First-principles data

| formula | space group | system | theory | remark | result |
|---|---|---|---|---|---|
| LuZrSbO6 | No. 149 | - | DFT (PBEsol) | - | G_VRH 74.65 GPa; E_VRH 193.2 GPa; C11 295.5 GPa; C12 140.5 GPa; C13 108.5 GPa |
| Li2MoSe4 | No. 227 | - | PBEsol+U | without LO-TO splitting | highest-frequency Γ mode without LO–TO splitting 338 1/cm |
| CoAu2In | No. 47 | - | HSE03 | - | density of states within about 0.4 eV of the Fermi energy 0.287 states/eV per atom; maximum local spin moment 1.969 μ_B |
| Mn2Ta2CSi2 | I4/mmm | - | HSE06 hybrid DFT | doubtful | E_form -0.2 eV/atom |
| WCrPd4 | No. 123 | - | WC | not the ground state; doubtful | density of states within about 0.2 eV of the Fermi energy 0.959 states/eV per atom |
| Mg2Hg3SeSTe3 | C2221 | on the lattice of Mg2Cd3SeSTe3 | GW (G₀W₀@r2SCAN) | - | calculated band gap Eg 1.0 eV |
| In4TeSeS2 | P1 | - | MACE-MPA-0+D3(BJ) (machine-learned potential) | - | volume per atom 30 Å^3/atom |
| ordered TaSe0.25S2.75 | No. 6 | ε_biax = +2% in the (010) plane | r2SCAN+D3(BJ) | - | lattice parameter a 9.658 Å; b lattice parameter 3.377 Å; unit-cell edge length c 10.02 Å; crystal density 6.138 g/cm3; mean nearest-neighbour distance 2.470 Å; shortest Se–neighbor distance in the first coordination shell 2.456 Å |
| HfMo3N2 | No. 99 | - | HSE06 hybrid DFT | - | volume per atom 12 Å^3/atom |
| Ni2Al3 | No. 139 | [100] axis strained uniaxially by +1.2% | N12 | - | density of states within about 0.2 eV of the Fermi energy 0.252 states/eV per atom; E_strained − E_unstrained 0.708 meV per atom; uniaxial stress (+ tensile, − compressive) 1.636 GPa |
| Ga4B2As5Sb | No. 156 | - | DFT (PBEsol) | - | wavenumber of the lowest-lying optical phonon at the Brillouin zone centre (negative if imaginary) 31.82 1/cm |
| Ga8N7Sb | No. 121 | - | r2SCAN meta-GGA | - | density of states within about 0.4 eV of the Fermi energy 0.086 states/eV per atom |